Calculated properties

4H-silicon carbide (P63mc), Mn_Si center, lowest-energy configuration for each charge state by r2SCAN meta-GGA (remark: its two charges lie on unlike sites or axes; not checked against measurements) → (0/-) CTL above the VBM 1.56 eV, ∂(ε(0/-1) − E_VBM)/∂P 12 meV/GPa, pressure coefficient of EC − ε(0/-1) -10 meV/GPa
amorphous Al2O3 with 7.2×10¹⁴ OH/cm², reaction [C2H3O2]* + MoCp2H2 → H* + [C2H3O2]MoH(C5H5)2* (MoCp2H2 = bis(cyclopentadienyl)dihydridomolybdenum) at a full inhibitor layer of acetic acid (bound by AcOH + OH* → C2H3O2* + H2O; 5.4 per nm²), supercell area of 1.11 nm² by optB88-vdW//r²SCAN+rVV10 (remark: not checked against measurements; a higher saddle may lie on the way; an unconfirmed saddle; one patch of a glass that a learned potential made; other bonds change too; the reference layer relaxed to a lower form; the slab has a lower form) → transition-state energy relative to the separated reactants 2.48 eV, activation barrier relative to the adsorbed state 3.27 eV
hcp Ru (11-21)[1-100] symmetric tilt grain boundary containing Ni, solute on the Ru site 0.7 Å away from the interface plane, boundary area of 0.84 nm² per solute atom by r2SCAN meta-GGA (remark: this method missed its lab check) → dopant or impurity segregation energy, bulk Ru substitutional site as zero (negative if trapped) -0.41 eV
freestanding (-101)-oriented monoclinic HfO2 (P21/c) thin film with a thickness of 8 cation layers, surface loading of 3 H2O for every 35 Å² of each face by r²SCAN+rVV10 (remark: not checked against measurements; sensitive to the arrangement of H) → d_7,8 (cation layers numbered from the higher-E_vac surface) 2.036 Å
initially bare Ge(100), with buckled dimers (p(2×2)), after adsorbing 15.6 F per nm², 1.28 nm² cell by rev-vdW-DF2//r²SCAN+rVV10 (remark: a rebuilt layer, which a real surface needn't reach; r2SCAN+rVV10 missed its lab check on level shifts) → E_vac(modified) − E_vac(unmodified), each relative to the potential deep in the slab 2.68 eV
reaction Ta(CH3C(CH2)(CH3)N)* → Ta* + CH3C(CH2)(CH3)N* on N-terminated ε-TaN(10-11) by optB88-vdW//rev-vdW-DF2 (remark: this method puts whole depositions too far uphill) → reaction energy for separately adsorbed reactants and products 0.70 eV
gas-phase dissociation pyridazine → C4H3N2 (SMILES [c]1ccnnc1) + H by CCSD(T)//ωB97X-D3(BJ) (remark: not checked against measurements) → bond dissociation energy D_0 4.75 eV
intermediate in the aqueous cleavage of the Si-N bond of Si(OSiH3)2(OH)-NHSiH3 (a cluster model of silicon oxynitride) by H3PO4, 3 further explicit waters, etchant at 1 mol/L, associative path; at this point: adduct by ωB97M-V/SMD//B3LYP-D4 → WBI of the Si–N bond to the leaving group 0.41, IAO net charge q(Si) of the central atom 1.85 e, IAO charge on the leaving N -0.93 e
rocksalt Al0.83Sc0.17N with O on 6.25% of the anion sites and compensating vacancies on 2.08% of the cation sites, cell and ions relaxed to zero stress, single Al39Sc8N45O3 SQS cell by DFT (PBEsol) (remark: the same calculation in HSE06 missed its lab check) → computed band gap (counting any defect levels) 2.15 eV
electron-induced heterolytic cleavage SiH2(C2H4) → SiH(C2H4)⁺ + H⁻ with isomerization of the cation in the gas phase by ωB97M-V//ωB97X-D3(BJ) (remark: not checked against measurements) → 0 K thermochemical limit for the reaction 9.70 eV
gaseous SiH2Et2⁺, doublet, cation of: diethylsilane by ωB97X-D3(BJ) → charge on the Si atom from Hirshfeld population analysis (HPA) 0.51 e, q_Hirshfeld of each terminal H on the central Si -0.03 e, least positive Hirshfeld charge on one ethyl ligand 0.11 e, most positive Hirshfeld charge on one ethyl ligand 0.44 e, Hirshfeld spin density on Si 0.21, Hirshfeld spin population on each terminal H atom bonded to the central Si 0.02
gas-phase dissociative ionization e⁻ + ZnMe(OSiMe3) → ZnMe + OSiMe3⁺ (rearranged) + 2 e⁻ by ωB97M-V//ωB97X-D3(BJ) (remark: not checked against measurements) → 0 K thermochemical limit for the reaction 10.55 eV
dissociative electron capture by gaseous MoOI2 to give MoI2⁻ and atomic oxygen by ωB97M-V//ωB97X-D3(BJ) (remark: not checked against measurements) → 0 K thermochemical limit for the reaction 3.53 eV
initially bare monoclinic ZrO2(-111), after adsorbing 3.0 HCl per nm², removal of one surface atom as ZrCl4(g), 1.33 nm² cell by r²SCAN+rVV10 (remark: not checked against measurements; an upper bound) → energy of removal at the most favourable site found, using surface ligands where any are needed 6.13 eV
hydroxylated wurtzite ZnO(0001) (5.6 bridging OH/nm²), surface O atom (bonded to 2 H and Zn; donating 2 H bonds to O; 0.6 Å above the adsorbate-free surface's top heavy atom) beside reacted SiMe3Cl (split into C3H9Si (on O) and Cl (on Zn)), adsorbate coverage of 0.92 per nm² by r²SCAN ΔSCF on r²SCAN+rVV10 geometries (remark: its lab check passed, but had no case like this; the slab has an unscreened polarization field; the slab's own field lowers the top's lines by roughly 0.2 eV against the substrate's; other products may be lower) → O 1s binding energy (referenced to the vacuum level of the adsorbate-free surface, calibrated to one measured line) 535.55 eV, ΔBE(O 1s) vs. the substrate peak 2.27 eV, O 1s core-level shift excluding final-state screening, relative to the same line of the substrate 0.58 eV
YAl3N4 (Cm), Ti on Y's site, an ordered alloy by r²SCAN with HSE06 band edges + a polaron self-interaction correction (remark: such peaks were too low in GaN; this method missed its lab check on levels) → peak photon energy emitted if hole capture by the 0 charge state is radiative 2.32 eV
isolated Cu atom on suspended pristine single-layer h-BN, transition state for permeation through the layer by r²SCAN+rVV10 → E_def(sheet) 9.88 eV
bare W(110) surface, Cl atom (bonded to Mo, and to 3 W of the surface; one of 2 alike) of intact adsorbed MoCl5, adsorbate coverage of 0.88 per nm² by PBEsol ΔSCF on r²SCAN+rVV10 geometries (remark: its lab check passed, but had no case like this; may be in another magnetic state; at best metastable, as a reacted form is lower) → Cl 2p3/2 binding energy (referenced to the Fermi level, calibrated to one measured line) 199.61 eV
oxygen impurity at the CSL Σ5 (210)[001] symmetric tilt boundary in fcc rhodium, 0.81 nm² per solute atom by r2SCAN meta-GGA (remark: this method missed its lab check) → lowest segregation energy, referenced to an interstitial site in bulk Rh (negative values favour segregation) -1.50 eV
silicon (100)-(2×1) surface with one OH group and one hydrogen atom per dimer and the groups lined up on one side of the row, band of the skeletal bend at N bonded to two C and Hf (mixed with the skeletal bend at Hf bonded to three N and O; 2 modes per cell) at the reacting site after the step O-H* + Hf(NEtMe)4 → O-Hf(NEtMe)3* + HNEtMe, simulation cell of 1.2 nm² by rev-vdW-DF2 (remark: not checked against measurements; the product may have lower forms) → out-of-plane IR intensity per cell 12 km/mol
gaseous SiF(NMe2)3, name: tris(dimethylamino)fluorosilane by binary-encounter-Bethe (BEB) theory on Hartree-Fock orbitals with an ωB97M-V threshold (remark: not checked against measurements) → total EI cross section (10 eV) 0.825 Å², total EI cross section (12 eV) 1.83 Å², total EI cross section (15 eV) 3.56 Å², total EI cross section (20 eV) 8.65 Å², total EI cross section (30 eV) 17.1 Å², total EI cross section (50 eV) 24.6 Å²
thermal atomic layer deposition of RuSi from sequential pulses of RuF5 and then SiH2Cl2 on the Ru/Si-terminated (110) surface of CsCl-type RuSi, doses: 10 Pa for 2 s then 100 Pa for 10 s, with 5 s purges by a mean-field microkinetic model on RPBE//rev-vdW-DF2 (worse than guessing on published processes) (remark: this model missed its lab check; some by-products' volatility is assumed; saturation is unsure, as dense layers rebuild the surface; no growth of RuSi; that may be false, as this functional puts deposition too far uphill; the amount may depend on the film's assumed reach; a gap in growth may be false, as a full layer can jam in the model) → net number of Ru atoms deposited per unit area per cycle at 300 °C 0.00 atoms/nm², net number of Si atoms deposited per unit area per cycle at 300 °C 0.0060 atoms/nm², net number of Ru atoms deposited per unit area per cycle at 400 °C 0.089 atoms/nm², net number of Si atoms deposited per unit area per cycle at 400 °C 0.13 atoms/nm²
step TaI5* + Si* → TaI4* + SiI* on TaSi2(10-12) with Si termination by RPBE//rev-vdW-DF2 (remark: a lower path, on which other bonds change too, may exist; the barrier may be far too high, as the path may not begin at the reactant's lowest pose) → activation energy Ea (reference: reactants adsorbed separately) 0.90 eV
one Na atom on free-standing pristine monolayer 1H-MoS2, at 4% biaxial tension by HSE06+rVV10 on r²SCAN+rVV10 geometries (remark: the same calculation in r2SCAN+rVV10 missed its lab check) → E_sheet + E_free atom − E_sheet+atom at the most stable site 2.18 eV, transition-state energy relative to the isolated atom, for passage through the sheet 2.97 eV
CH3CH(CH3)NH2 adsorbate on the Al/Ni-terminated NiAl(110) facet by rev-vdW-DF2 (remark: this method missed its lab check on binding energies) → Gibbs free energy change on adsorption (harmonic) at 200 °C and 10 Pa 0.15 eV, Gibbs free energy change on adsorption (harmonic) at 300 °C and 10 Pa 0.40 eV, Gibbs free energy change on adsorption (harmonic) at 400 °C and 10 Pa 0.65 eV
isolated neutral Rh–In diatomic system, lowest-lying state found, central collision (b = 0), energy in the centre-of-mass frame by scalar-relativistic LDA (remark: not checked against measurements) → distance of closest approach r0 at E = 1000 eV 0.703 Å, distance of closest approach r0 at E = 3000 eV 0.507 Å
InGaZnO4 (P2/m), Ir on Ga's site, Ga and Zn ordered in rows, charge +1, spin 1/2, about Cs symmetry, nucleus: Ga with 5 O at 1.89 to 2.23 Å, 3.16 Å from the atom with the most spin by r²SCAN on HSE06 geometries (remark: the isotropic part lacks core polarization; in a test radical the isotropic part was over 25% off the all-electron value) → gallium-69 contact hyperfine constant -18.3 MHz, axial hyperfine coupling constant b of ⁶⁹Ga (with A∥ = a + 2b) 0.28 MHz
elementary step COH* → OH* + C* on RuAl(100) with Al termination by rev-vdW-DF2 → C–O distance in the transition state, breaking bond 1.83 Å, abs(ν_imag) at the TS, rigid slab 184 cm⁻¹, transition-state net Bader charge of the adsorbate -2.09 e, ZPVE correction to the forward barrier height -0.03 eV
cubic BAs (F-43m), Co on B's site, charge -1, 3 unpaired electrons, no free-carrier scattering, 1e20 defects/cm³ by PBEsol (partly with r²SCAN force constants) + T-matrix and Boltzmann transport (remark: the same calculation in r2SCAN missed its lab check on dopants that give free carriers; leaves out scattering by the defect's spin or reorientation; from a small supercell, whose images affect the defect strongly) → average inverse phonon lifetime due to defects at 1.5 THz 0.39 ns⁻¹, average inverse phonon lifetime due to defects at 2 THz 1.5 ns⁻¹, average inverse phonon lifetime due to defects at 3 THz 37 ns⁻¹, average inverse phonon lifetime due to defects at 4 THz 110 ns⁻¹, average inverse phonon lifetime due to defects at 6 THz 52 ns⁻¹, average inverse phonon lifetime due to defects at 8 THz 30 ns⁻¹
amorphous SiO2 with 4.1×10¹⁴ OH/cm², reaction O-[C5H13O2Si]* + Hf(MeCp)2Me(OMe) → O-Hf(MeCp)2(OMe)* + [C5H13O2Si]Me (Hf(MeCp)2Me(OMe) = methoxo(methyl)bis(methylcyclopentadienyl)hafnium) at a full inhibitor layer of trimethoxy(propyl)silane (bound by Si(nPr)(OMe)3 + H* → SiC5H13O2* + CH4O; 2.8 per nm²), less one molecule per cell,, supercell area 1.45 nm², p_gas = 10 Pa by transition-state theory on r²SCAN+rVV10 (remark: not checked against measurements; a spectator ligand has slipped on or left its metal; an unconfirmed saddle; one patch of a glass that a learned potential made; the separated products may be too high; the slab has a lower form; with estimated vibrations) → log10 of the site-normalized net reaction rate in s⁻¹ at 150 °C, with competing channels neglected -22.2, log10 of the site-normalized net reaction rate in s⁻¹ at 250 °C, with competing channels neglected -18.6, log10 of the site-normalized net reaction rate in s⁻¹ at 350 °C, with competing channels neglected -16.0
CH4 adsorbate on the Al/Rh-terminated RhAl(110) facet by rev-vdW-DF2 → adsorption-induced change in zero-point energy 0.01 eV, sum of net atomic Bader charges over the adsorbate -0.03 e, ΔΦ_ads at an area of 1.01 nm² per adsorbate -0.07 eV, largest harmonic frequency of the adsorbed species 3054 cm⁻¹
an isolated pair of neutral Ba atoms, lowest electronic state found, classical scattering by the repulsive part of the potential, by centre-of-mass energy by scalar-relativistic LDA (remark: not checked against measurements) → transport cross section at 100 eV 6.87 Å², transport cross section at 300 eV 4.12 Å², transport cross section at 1000 eV 2.18 Å², transport cross section at 3000 eV 1.15 Å²